Simulation summary

## ordered Sn1.5Si1.5Pb (space group P3m1, trigonal), P = 2 GPa
MS2 results
theoretical electronic band gap: 0.00 eV